Computed values

According to RPBE, a single Mo adatom on the Co(0001) surface whose outermost layer is one-quarter W (remark: the added element's arrangement is assumed) has a distance to the nearest Co atom (at its lowest site) of 2.22 Å, a height above the clean surface's outermost atom (at its lowest site) of 1.69 Å, a Bader charge (at its lowest site) of 0.38 e and a magnitude of its Hirshfeld spin moment (at its lowest site) of 0.49 μB.
At the PBEsol level, a single Mo atom adsorbed on a pseudomorphic Co bilayer on Cu(100) (remark: functionals disagree on its spin; the added element's arrangement is assumed) shows a distance to the nearest Co atom (at its lowest site) of 2.28 Å, a height above the clean surface's outermost atom (at its lowest site) of 1.49 Å, a Bader charge (at its lowest site) of 0.36 e and a magnitude of its Hirshfeld spin moment (at its lowest site) of 0.86 μB.